First-principles data

monoclinic Sc$_3$HfSe$_5$ [Cm]; r2SCAN+rVV10; ρ 6.04 g/cm3; formation energy ΔE$_{cp}$ relative to the most competing phases 70 meV/atom; crystal binding energy relative to isolated atoms 5.42 eV/atom; density of states at the Fermi energy 0.48 per eV per atom